First-principles data

According to SevenNet-l3i5 (machine-learned potential), tetragonal In<sub>3</sub>PAs<sub>2</sub> (space group I-4m2, no. 119) (+1.5% biaxial strain in the (001) plane) (remark: without LO-TO splitting) has a maximum zone-center phonon frequency (no LO-TO splitting) of 305 1/cm.